Q: What does DFT (r2SCAN) give for Sr$_{2}$PdZn(11$\bar{2}$0) in No. 160 (4.4 Å thick)?
A: The average nearest-neighbor distance is 2.718 angstrom, the distance between the top and bottom atomic planes of the slab is 3.046 angstrom and the shortest interatomic contact is 2.467 angstrom.

Task: estimate the DFT (PBEsol) result for CeOBiS$_{2}$ in No. 129.
Answer: V/N 21.0 Å3/atom

Task: estimate the hybrid DFT (HSE06) result for LaY$_{2}$In$_{6}$(10$\bar{1}$0) in No. 191 (7.4 Å thick).
Answer: theoretical band gap E$_{g}$ 0.00 eV

Q: What does PET-OMAD-S (machine-learned potential) give for a neutral Si-on-Ge antisite (site 1 of 3) in Ge$_{5}$Si$_{3}$ in No. 115 (supercell of 32 atoms, under germanium-rich conditions)?
A: The E$_{form}$ is -0.02 eV.

Q: What does DFT (PBEsol) give for a neutral O vacancy (next to 1 Mg, 2 Rh and 1 Zn) in MgRh$_{3}$Zn$_{2}$O$_{8}$ in No. 166 (28-atom supercell, referenced to the pure elements)?
A: The E$_{form}$ is 3.62 eV.

Task: estimate the DFT (r2SCAN) result for Ag$_{5}$Cu$_{4}$(010) in No. 42 (11.8 Å thick).
Answer: surface energy σ 1.10 J m⁻²

Task: estimate the DFT (PBEsol) result for IrPtSn$_{4}$(101) in No. 123 (11.1 Å thick).
Answer: surface energy σ 0.75 J m⁻²

Task: estimate the hybrid DFT (HSE06) result for a neutral Cu vacancy (next to 1 Au, 1 Cu and 6 Sn) in AuCuSn$_{2}$ in No. 164 (36-atom supercell).
Answer: density of states N(E) averaged over approximately E$_{F}$ ± 0.4 eV 0.298 states/eV per atom